Simulation summary

Calculations on a single HF molecule on freestanding graphene with a pore formed by removing two fused rings (ten carbons) and capping each of the 8 edge atoms with one H (at the penetration transition state) with r2SCAN+rVV10 yield a guest-induced pore widening (mean lateral shift of the nearest atoms away from the guest) of 0.08 angstrom.